Calculated properties

At the PBE0-D3(BJ) on r²SCAN+rVV10 geometries level, the reaction Mg-O + H2O → Mg-OH + H-O of one molecule with one Mg-O bond in MgSiO3 in the amorphous state (at one 3.04 Å bond picked as typical, with the attacked Mg bonded to 5 O, and the leaving O to 2 Si at angles of 77° and 149° to the bond) (remark: barely checked against measurements; a learned potential made the glass; other bonds change too; probably about 0.2 eV too low, to judge by coupled cluster on molecules; the search is unsure in glasses with a metal; includes the molecule's move from another atom, where it may react more easily; the attacked bond doesn't fully break) shows an ETS − E(lowest state of the molecule beside the bond) of 1.91 eV.

At the ωB97M-V/SMD//B3LYP-D4 level, the first intermediate in the aqueous cleavage of the Al-O bond of [Al(OH)3-OSi(OH)3]⁻ (a cluster model of a silicate of Al) by HF (3 further explicit waters, etchant at 1 mol/L, a path on which the metal first binds the new group; at this point: with the bond whole and a new group other than water on the metal) shows a Wiberg bond order between the central Al and the leaving O of 0.58, an IAO charge on the central Al atom of 1.56 e, a q_IAO(leaving O) of -1.08 e and a Wiberg bond order of the new Al–F bond of 0.55.

At the r²SCAN-D4//ωB97X-D3(BJ) level, the gas-phase silylation Al(CH3CH(CH3)O)(CH3)2 + Si2H6 → Al(CH3CH(CH3)O)(SiH3)(CH3) + SiH3CH3 (remark: not checked against measurements) shows a ΔH‡ (298 K, singlet path, vs. separated reactants) of 123.0 kJ mol⁻¹.

At the HSE06 (relaxed in HSE06) level, interstitial O in amorphous In-Ga-Zn oxide (In:Ga:Zn = 3:1:1) (at a site where it rests at charge 0 as a peroxide ion, with O bonded to In at 2.11 Å, In at 2.11 Å, and O bonded to Zn at 2.06 Å, In at 2.15 Å) (remark: a learned potential made the glass; not checked against measurements, and a related check on crystals missed; one site in one model; a lower form of another sort isn't counted) shows an effective U parameter (correlation energy) of -1.22 eV.

According to ωB97X-D3(BJ), the gas-phase formation of WO(C2H5)Cl3 and Zn(C2H5)Cl from WOCl4 and Zn(C2H5)2 via ligand exchange has a ΔrS(298 K, 1 bar) of -0.4 J/(mol K) and a ΣZPE(products) − ΣZPE(reactants) of 3.7 kJ mol⁻¹.

At the rev-vdW-DF2//r²SCAN+rVV10 level, the reaction BH3(g) → BH2* + H* (dissociative adsorption) at the two atoms of one dimer (bare Si and bare Si) on clean Si(001)-2×1, calculated in a cell of four dimers (1.18 nm² cell) (remark: not checked against measurements) shows a precursor-state adsorption energy before reaction (negative = bound) of -1.96 eV and a reaction energy relative to the separated reactants of -1.93 eV.

According to transition-state theory on PBEsol with r²SCAN+rVV10's prefactor, a single Ru adatom on two layers of pseudomorphic Cu on Ir(111) (remark: not checked against measurements; the adatom is metastable, as it's lower once it enters or rearranges the surface; it's partly embedded in the top layer; the added element's arrangement is assumed; the prefactor is assumed, and may be tenfold off; only a scale, as the barrier is under 3 kT) has a single-path rate of place exchange between adatom and surface atom at 250 °C of 5.1e+11 s⁻¹ and a single-path rate of place exchange between adatom and surface atom at 400 °C of 8.4e+11 s⁻¹.

At the HSE06 on r²SCAN geometries level, a Ga atom (bonded to 4 O; 2.38 Å from the defect) at an O vacancy (charge +2; the missing O was bonded to 2 In and 1 Ga; nearest metals Ga at 2.0 Å, Ga at 2.4 Å, In at 2.4 Å, In at 3.0 Å and Ga at 3.0 Å) in In-Ga-Zn oxide (amorphous, 1:3:2 metal atomic ratio) (remark: such values missed their lab check; a learned potential made the glass; includes a lasting rearrangement of the glass) shows a ⁷¹Ga quadrupole coupling C_Q (eQV_zz/h) of 21.5 MHz.

At the HSE06 on r²SCAN geometries level, an In atom (neighbours O at 2.05, 2.09, 2.13, 2.18 and 2.39 Å; nearest metal Ga at 3.14 Å; 2.39 Å from the defect) at an O vacancy (charge +1; the missing O was bonded to 2 In, 1 Ga and 1 Zn; nearest metals In at 1.9 Å, Zn at 2.2 Å, In at 2.4 Å, Ga at 2.6 Å and Ga at 3.7 Å) in In-Ga-Zn oxide (amorphous, 2:3:1 metal atomic ratio) (remark: a learned potential made the glass; it may ionize in a larger cell; this form is never the stable one in HSE06) shows a l = 0 component of the spin population in the atom's PAW augmentation sphere of 0.003 electrons, a p-orbital spin population in the atom's PAW sphere of 0.000 electrons and a d-orbital spin population in the atom's PAW sphere of 0.000 electrons.

According to HSE06, YNi4Si (Cmmm) (with b the longer of the a and b axes) (remark: not checked against measurements; this method has a lower state, which isn't used) has a ρ₀λ product along a (constant mean free path approximation) of 17.3 ×10⁻¹⁶ Ω m², a (ρ₀λ)_b, constant mean free path of 9.76 ×10⁻¹⁶ Ω m², a c-axis ρ₀λ figure of merit in the constant-mean-free-path approximation of 10.9 ×10⁻¹⁶ Ω m² and a ρλ averaged over directions at constant λ of 11.9 ×10⁻¹⁶ Ω m².

According to r²SCAN with semicore states, an O atom (bonded to 2 In and 1 Zn at 1.87 to 2.14 Å) in In-Ga-Zn oxide (amorphous, 4:2:3 metal atomic ratio) (quenched sample no. 3, free of defects) (remark: such values missed their lab check; a learned potential made the glass) has a ¹⁷O QCC (C_Q) of 5.54 MHz.

At the transition-state theory on optB88-vdW//r²SCAN+rVV10 level, the reaction O-H* + Hf(MeCp)2Me2 → O-Hf(MeCp)2Me* + CH4 (Hf(MeCp)2Me2 = dimethylbis(methylcyclopentadienyl)hafnium) at a full inhibitor layer of acetic acid (bound by AcOH + OH* → C2H3O2* + H2O; 6.7 per nm²), less one molecule per cell, on amorphous HfO2 with 6.7 OH per nm² (1.19 nm² cell, gas at 10 Pa) (remark: not checked against measurements; a surface atom is drawn up, over an unknown barrier; an unconfirmed saddle; one patch of a glass that a learned potential made; with estimated vibrations) shows an Ea(from adsorbed state, 250 °C) in the Arrhenius rate law of 1.34 eV, a log10 of the surface reaction rate constant relative to the adsorbed state, k in s⁻¹, T = 250 °C of -0.5, a log10 of the reverse rate constant in s⁻¹ at 250 °C of -11.5 and a log10 of the reactive sticking probability at 250 °C of -9.9.

At the ωB97M-V//ωB97X-D3(BJ) level, gaseous Rh(CO)(PH3) (name: carbonyl(phosphine)rhodium) (remark: not checked against measurements; a ground state's spin is unsure) shows an adiabatic ionization energy (AIE) of 7.07 eV.

According to ωB97M-V//ωB97X-D3(BJ), the reaction AlOCl(g) + e⁻ → AlCl⁺(g) + O(g) + 2e⁻ (remark: not checked against measurements) has a thermochemical reaction threshold ΔE(0 K) of 13.46 eV.

At the r²SCAN+rVV10 level, the reaction Ru(dmbd)(CO)3 → RuC9H10O3(NH2)* (in which the surface's Si-N bond parts, with what it took from the surface in brackets; Ru(dmbd)(CO)3 = tricarbonyl(2,3-dimethylbutadiene)ruthenium) at a full inhibitor layer of acetic acid (bound by AcOH + NH2* → C2H3O2* + NH3; 4.3 per nm²), less one molecule per cell, on a-Si3N4 surface bearing 4.3 NH2 groups and 4.3 NH groups per nm² (simulation cell cross-section 1.16 nm²) (remark: an unconfirmed saddle; one patch of a glass that a learned potential made; the slab has a lower form) shows a length of the reacting O–Si bond in the transition-state structure of 2.10 angstrom, a length of the reacting C–N bond in the transition-state structure of 1.47 angstrom and a length of the reacting Si–N bond in the transition-state structure of 1.97 angstrom.

According to ωB97X-D3(BJ), gaseous BHF2 (name: difluoroborane) has a zero point energy (ZPE) of 0.488 eV.

According to HSEsol, the vacancy-aluminum pair (Vac_O–Al_Sn) in cassiterite (SnO2) (global-minimum configuration found for each charge state) (remark: not checked against measurements) has a lowest principal value of the force dipole tensor at defect charge q = +1, Fermi level at the top of the valence band (positive when it dilates the crystal) of -20.8 eV, an elastic dipole tensor, middle principal component, q = +1, EF at VBM, positive if the defect expands the lattice of -8.9 eV and a highest elastic dipole principal value for the defect with charge +1, Fermi level at the top of the valence band (expansion positive) of 3.8 eV.

At the transition-state theory with Eckart tunneling on CCSD(T)//ωB97X-D3(BJ) level, the abstraction reaction ZrCl4 + SiCl3 → ZrCl3 + SiCl4 in the gas phase (remark: not checked against measurements; its basis overbinds saddles with such heavy atoms, so the barrier is probably too low) shows a log10 k_HPL at 100 °C (k in cm³/molecule/s) of -18.8, a log10 k_HPL at 200 °C (k in cm³/molecule/s) of -18.0, a log10 k_HPL at 300 °C (k in cm³/molecule/s) of -17.4 and a log10 k_HPL at 400 °C (k in cm³/molecule/s) of -17.0.

According to rev-vdW-DF2, CCN adsorbed on the Rh(111) surface has a minimum bond length from adsorbed-species carbon to surface rhodium of 1.99 angstrom, an intra-adsorbate C–C bond length of 1.40 angstrom and a d_C–N of the adsorbed species of 1.17 angstrom.

At the ωB97X-D3(BJ) level, gaseous Ru(CO)4(PMe3)⁻ (doublet, anion of: tetracarbonyl(trimethylphosphine)ruthenium) (remark: the ion is at best metastable) shows a highest Hirshfeld spin population on one carbonyl ligand of 0.68 and a sum of Hirshfeld atomic spin populations over the PMe3 ligand of 0.02.

According to harmonic transition-state theory on rev-vdW-DF2, CH2C(C)O* → CH2* + CCO* on Ru(10-11) (remark: this method missed its lab check on barriers) has a log10 kf(200 °C) in s⁻¹ of 7.8, a log10 kf(300 °C) in s⁻¹ of 9.0, a log10 kf(400 °C) in s⁻¹ of 9.8 and a log10 of the reverse rate constant in s⁻¹ at 300 °C, per site at unit coverages of 4.2.

At the r²SCAN level, interstitial F at the metastable form of the coincidence interface of RuAl(110) with O-terminated α-quartz SiO2(0001) (one solute atom per 1.26 nm², with SiO2 strained 1.1% and -1% to fit a 10:6 surface-cell match at 0° rotation) (remark: this method missed its lab check; an idealized interface, with no sites tried inside the SiO2; the partner has distorted; the clean interface may be only metastable; may not be fully relaxed; the host has moments that may be an artifact; the interface was relaxed in a higher electronic state; the conductor would break within itself first; the fracture surfaces are metastable; the bare oxygen-rich face may have a lower form) shows a Rice-Wang ΔW_sep per solute, solute retained on the cleaved RuAl surface (< 0 embrittling) of -0.69 eV and a change in Griffith work of interfacial separation due to the solute, per unit area, solute on the RuAl free surface after cleavage of -0.09 J/m².

At the RPBE + defect scattering theory level, interstitial N in RuAl (Pm-3m) (remark: not checked against measurements) shows a residual resistivity per atomic percent in the dilute limit of 3.94 μΩ cm per at.%.

According to HSE06 (relaxed in HSE06), self-localized holes in the peroxide configuration (q = +2) in an amorphous Ga-Zn-O network with 1 Ga to every 2 Zn (within a few Å of an O site at the valence band maximum, originally coordinated to three Zn atoms at 1.81, 1.89 and 1.89 Å, Fermi level at the CBM, referenced to the defect-free film) (remark: a learned potential made the glass; not checked against measurements, and a related check on crystals missed; one site in one model) has a formation energy in charge state +2 of 4.04 eV.